Simulation summary

Q: What does r²SCAN give for orthorhombic Cd1 Hg1 Se3 Zn1 in Pmm2, orthorhombic (at the lattice parameters of CdHgZnS3)?
A: The mean distance to the nearest neighbour is 2.414 Å and the mean distance from the Se site to its 4 nearest neighbours is 2.483 Å.

Q: What does sX-LDA give for trigonal Al1 Ga3 In2 Sb6 in P3m1, trigonal (remark: doubtful: the gap is so narrow that the bands may be crossed or inverted)?
A: The theoretical smallest direct gap is 0.055 eV.